[r2SCAN+rVV10] amorphous MgAl2O4, one Ne atom, at one cell's bottleneck, in a ring of 2 Al, 2 Mg and 4 O atoms, centred 1.86 Å from the nearest atom of the undisturbed glass, closest contact Ne to Al 2.13 Å, at the transition state (remark: a learned potential made the glass): Bader topological charge of Ne = -0.08 e, largest single-atom displacement of the glass network = 0.39 Å, glass strain energy = 0.66 eV